| crystal | space group | method | result |
|---|---|---|---|
| Ni3Ag intermetallic | Pm-3m, No. 221 | rVV10 | formation enthalpy 0.23 eV atom⁻¹ |
| rubidium lithium magnesium chloride RbLiMgCl4 | I4mm, No. 107 | DFT-r2SCAN | computed lowest direct band-gap energy E_dir 5.355 eV |